Within r2SCAN meta-GGA, PdPt6CaSr2B2 (P-1) is found to have a density of states within about 0.4 eV of the Fermi level of 0.226 states/eV per atom. Within DFT-LDA, a 2D form of ScTeI (P3m1) (2-layer-thick film) is found to have a calculated smallest direct gap of 1.119 eV. Neutral B_i in PtLaAs (P63/mmc) (24-atom supercell) was studied in r²SCAN+SOC, where its density of states within about 0.4 eV of the Fermi level equals 0.303 states/eV per atom. Pd substituting for Rh in Ca2Rh3P (R-3m) (1 in 12) was studied in DFT-LDA (remark: doubtful: it includes the strain energy of another functional's geometry), where its substitution energy equals -0.24 eV. A 2D form of HfNAt (Pmmn) (layer number N = 1) was studied in SCAN+rVV10 (remark: doubtful: it includes the strain energy of another functional's geometry), where its formation energy equals -1.63 eV/atom. Within MGGAC, a 2D form of LaH2I (R-3m) (2-layer-thick film) is found to have a hole mass (harmonic mean over directions) of 1.942 m_e. Within DFT (PBEsol), the (101) face of Ni4LaSi2 (I4/mcm) (film thickness 5.1 Å) is found to have a surface energy of 1.63 J/m2. CuAu4 (I4/mmm) was studied in r²SCAN+D4, where its density of states within about 0.2 eV of the Fermi level equals 0.261 states/eV per atom.